Simulation summary

r2SCAN+D3(BJ) predicts that the point defect Ga$_{\mathrm{Sb}}$ in permingeatite (Cu$_3$SbSe$_4$) (on 1 of 4 sublattice sites) has an energy of substitution of -1.51 eV.
PBEsol gives the point defect La$_{\mathrm{Ca}}$ in tetragonal CaGa$_4$ (No. 139) (on 1 of 9 sublattice sites) a density of electronic states g(E) within roughly 0.4 eV on either side of the Fermi level of 0.255 states/eV per atom.